Calculated properties

the reaction H2O* → OH* + H* on Al-terminated Al3Ta(110); RPBE//rev-vdW-DF2; activation barrier from the adsorbed reactant: 0.62 eV; energy of the transition state relative to the gas-phase reactant: 0.36 eV
reaction Al(CH3CH(CH2)CH3)(Cp)* → Al(CH3CH(CH2)CH3)* + (Cp)* on Al-terminated Al3Ti(110); optB88-vdW//rev-vdW-DF2 (remark: the same calculation in rev-vdW-DF2 missed its lab check; the saddle has no imaginary mode on a rigid slab); activation barrier from the adsorbed reactant: 0.21 eV
bond scission of adsorbed BHF that gives BH* and F* on rhodium (211); optB88-vdW//rev-vdW-DF2 (remark: the same calculation in rev-vdW-DF2 missed its lab check; a lower path, on which other bonds change too, may exist); activation barrier from the adsorbed reactant: 0.92 eV
loss of one ligand from Al(N(CH3)2)3* to form Al(N(CH3)2)2* and N(CH3)2* on aluminum/nickel-terminated NiAl(110); rev-vdW-DF2 (remark: this method missed its lab check); activation barrier from the adsorbed reactant: 0.69 eV; energy of the transition state relative to the gas-phase reactant: -1.88 eV